First-principles data

Within DFT-r2SCAN, Ta₁₄Ni [P4₂/mnm, no. 136] is found to have a ⟨q_Bader⟩(Ta) of 0.08 e and a ⟨q_Bader⟩(Ni) of -1.14 e. La₂Ni₃RuAs₄ [P4̄m2, no. 115] was studied in DFT-r2SCAN, where its ⟨μ_spin(Ru)⟩ including induced moments equals 0.33 Bohr magnetons.